When substitutional Al on the Hf site adjacent to an O-site vacancy (Al_Hf–V_O) in m-hafnium dioxide (4-fold Hf-coordinated O site, mean distance 2.20 Å, total magnetic moment 1 μB for q = 0 and 0 μB for q = -1, metastable configuration for q = 0) is calculated with DD-r2SCAN (remark: such values missed their lab check), the full width at half maximum of the emission band at 0 K for electron capture at charge 0 is 0.49 eV.